First-principles data

* ZnGeN2 (zinc germanium nitride) (R-3m), +0.5% biaxial strain in the (10-10) plane: PET-OMAD-S (machine-learned potential) strain energy 0.669 meV/atom, mean in-plane normal stress in the tension-positive convention 2.214 GPa
* rhombohedral GaLaO3, +2.4% biaxial strain in the (0001) plane, other dimensions held: PBE strain energy 16.69 meV/atom, mean in-plane normal stress in the tension-positive convention 8.704 GPa
* rhombohedral perovskite potassium niobate, +2% uniaxial strain along [11-20], other dimensions held: CHGNet 0.3.0 (machine-learned potential) strain energy 2.637 meV/atom, uniaxial normal stress (compression negative) 3.091 GPa
* MnGa4 (Im-3m), -3% uniaxial strain along [110]: CHGNet 0.3.0 (machine-learned potential) strain energy 2.514 meV/atom, uniaxial normal stress (compression negative) -1.531 GPa
* MgZnGe2O6 (R3), +2% biaxial strain in the (0001) plane: MACE-MPA-0 (machine-learned potential) strain energy 10.11 meV/atom, mean in-plane normal stress in the tension-positive convention 7.731 GPa
* HfMo2N3 (P63/mmc), +2% biaxial strain in the (11-20) plane: PET-OMat-S (machine-learned potential) strain energy 16.46 meV/atom, mean in-plane normal stress in the tension-positive convention 12.10 GPa
* Mg2ZnO3 (I4/mmm), +1.6% biaxial strain in the (001) plane: SevenNet-0 (machine-learned potential) strain energy 3.827 meV/atom, mean in-plane normal stress in the tension-positive convention 3.804 GPa
* Mg2STe (P3m1), -1.2% biaxial strain in the (11-20) plane: PBE strain energy 1.601 meV/atom, mean in-plane normal stress in the tension-positive convention -0.736 GPa